Ca2NbNi3As4 (P-4m2) by HSE → density of states within about 0.4 eV of the Fermi energy 0.356 states/eV per atom
monoclinic As2Zn, nickel dopant on a zinc site (site 1 of 2), 1 in 8 by TASK (remark: doubtful: the moment doesn't fit the electron count, so bands are partly filled on this k-mesh) → net magnetic moment of the simulation cell (spin only) 1.175 μB, max. atomic spin moment m_s 0.683 μB
Pd3V4 (P6/mmm) by MACE-MPA-0 (machine-learned potential) → Hill shear modulus 76.85 GPa, E_VRH 200.3 GPa, elastic stiffness constant C11 331.6 GPa, elastic stiffness constant C12 123.9 GPa, elastic stiffness constant C13 87.55 GPa, elastic stiffness constant C33 276.6 GPa
Ca3Mg8La (R3m), neutral Mg-on-La antisite, 48-atom cell by v2-sregTM → density of states within about 0.4 eV of the Fermi energy 0.717 states/eV per atom
Cl6IrLi2 (R-3), 2D slab, 1 layer by r2SCAN+rVV10 → formation energy per atom -1.3 eV atom⁻¹
AuCdKSe2 (P-1), neutral gold interstitial, 30-atom cell, from the pure elements by HSE (remark: doubtful: it includes the strain energy of another functional's geometry) → defect formation energy 2.1 eV
NiPtScSn (F-43m) by PET-OMat-S (machine-learned potential) → bulk modulus B_0 133 GPa
CsNa2H3 (Immm) by HSEsol → theoretical direct gap E_g,dir 4.154 eV, directional harmonic mean hole mass ⟨1/m_h*⟩⁻¹ 0.986 m_0